First-principles data

Task: estimate the a learned potential, on a structure that it relaxed and DFT didn't result for beta-NaFeO2-type magnesium silicon nitride (partner: Mg(0001), face: (1 0 0)).
Answer: Wad on Mg(0001) (MLIP energies and geometry, not DFT-relaxed) 1.32 J/m2, MLIP wetting ratio with Mg(0001) (MLIP-relaxed structure, no DFT relaxation) 1.02 and interface energy with Mg(0001) from a machine-learned potential (structure relaxed with that potential, not DFT) 1.51 J/m2